Q: What does HISS give for H at an interstitial site in amorphous In-Ga oxide (In:Ga = 1:1 at. ratio) (180-atom cell, configuration 5, Fermi energy at the conduction band edge, ½H₂ reference) (remark: a learned potential made the glass; not checked against measurements; includes a lasting rearrangement of the glass)?
A: The most-stable-site formation energy (charge -1, OH plus two adjacent trapped electrons) is 0.11 eV.